Computed values

* YNaSTe [Cmmm]: PBEsol volume 26 A^3/atom
* InAl2NAs2 [Imm2], -1.5% biaxial strain in the (100) plane: PET-OMat-S (machine-learned potential) volume 20 A^3/atom
* Ca2V2O7 [P-1], (001)-plane biaxial strain: +2%: PBEsol lowest Γ-point phonon frequency excluding acoustic modes (imaginary reported as negative) 62.88 cm⁻¹, ε_∞ (isotropic average) 4.027, directionally averaged long-wavelength refractive index 2.007
* Zn2Cd2SeS3 [P1]: HSE06 a-axis lattice constant 3.881 angstrom, b lattice parameter 6.384 angstrom, unit-cell edge length c 7.376 angstrom, density 4.867 g/cm³, mean nearest-neighbor separation 2.419 angstrom
* ScAlN2 [P3m1], (0001)-plane biaxial strain: -2.4%: PET-OMAD-S (machine-learned potential) E_strain 10.29 meV per atom, ⟨σ_∥⟩ (tension positive) -6.035 GPa
* HfTiC2 [Pmmn]: PET-OMAD-S (machine-learned potential) isotropic shear modulus μ (Hill approximation) 164.6 GPa, Hill Young's modulus E_H 402.9 GPa, Poisson's ratio from the Hill-averaged bulk and shear moduli 0.224, polycrystalline longitudinal elastic wave velocity v_l 7.037 km s⁻¹, polycrystalline shear wave velocity 4.196 km s⁻¹, Debye temperature (elastic) 619.5 K
* V5Pd [Cmmm], 4.5 GPa: PBEsol volume 13 A^3/atom
* K2Na2TiTe4 [C222], -1% biaxial strain in the (100) plane: HISS volume 41 A^3/atom